{"compound": "Mg3Zn2Ag3", "space_group": "P-62m", "method": "SevenNet-0 (machine-learned potential)", "min. optical phonon freq. at Γ (imag. as negative) [cm⁻¹]": 56.86}
{"compound": "AuCuSc2O4", "space_group": "P-6m2", "system": "external pressure of 4 GPa", "method": "r2SCAN", "remark": "without LO-TO splitting", "highest phonon wavenumber at q = 0 (without LO–TO splitting) [cm⁻¹]": 749}
{"compound": "GdSnN", "space_group": "P4/nmm", "system": "external pressure of 2 GPa", "method": "PBEsol", "remark": "without LO-TO splitting", "highest phonon wavenumber at q = 0 (without LO–TO splitting) [cm⁻¹]": 539}
{"compound": "Zr3ZnN", "space_group": "Pm-3m", "method": "LDA", "electronic DOS in a window of about ±0.2 eV centered on the Fermi energy [states/eV per atom]": 0.523}